crystal  case  functional  remark  core-level Zn 2p3/2 binding energy (from the vacuum level of the adsorbate-free surface, calibrated to one measured line) [eV]
hydroxylated wurtzite ZnO(0001), with 5.6 bridging OH per nm²  surface Zn atom (bonded to 3 O, and to Cl of the adsorbate; 1.3 Å below the adsorbate-free surface's top heavy atom; one of 2 alike) beside reacted TaCl5 (split into Cl4Ta (on O and Zn) and Cl (on Zn)), coverage 0.92 per nm²  r2SCAN ΔSCF on r2SCAN+rVV10 geometries  its lab check passed, but had no case like this; the slab has an unscreened polarization field; the slab's own field lowers the top's lines by roughly 0.2 eV against the substrate's; its calibration, in a metal, may not carry over; other products may be lower  1024.34
amorphous InGaZnO4 with 6.9 OH per nm²  Zn atom (bonded to 2 C, and to O of the surface) of intact adsorbed ZnEt2, coverage 0.43 per nm²  PBEsol ΔSCF on r2SCAN+rVV10 geometries  its lab check passed, but had no case like this; one small patch, and a learned potential made the glass; the surface is metastable, as it has a lower form; its calibration, in a metal, may not carry over  1026.33